Calculated properties

Formula, Symmetry, System, Method, Result
C2GaNiTi4, P-6m2, -, MS1, density of states within about 0.2 eV of the Fermi energy 0.421 states/eV per atom
Sc3In2N5, R-3m, -, r2SCAN+rVV10, directional harmonic mean hole mass ⟨1/m_h*⟩⁻¹ 0.419 mₑ
Cl2HK, R-3m, -, PBEsol, formation enthalpy -1.30 eV atom⁻¹
AgInSn2, P4/mmm, -, r²SCAN, wavenumber of the lowest-lying optical phonon at the Brillouin zone centre (negative if imaginary) 24.05 cm-1
LaYCo2Ge2Si4, Amm2, -, SevenNet-l3i5 (machine-learned potential), V/N 17.0 Å³ per atom
Pt2S2Te4Zr, P3m1, +1.5% biaxial strain in the (0001) plane, r2SCAN+rVV10, wavenumber of the lowest-lying optical phonon at the Brillouin zone centre (negative if imaginary) 25.05 cm-1
PScTi, P4/nmm, -, HSE06, V/N 16.5 Å³ per atom
CNiRh2Zn, P4/mmm, -, r²SCAN, density of states within about 0.2 eV of the Fermi energy 0.205 states/eV per atom